LaScC (Pmmn); r2SCAN+rVV10; mean atomic volume 23.0 Å³ per atom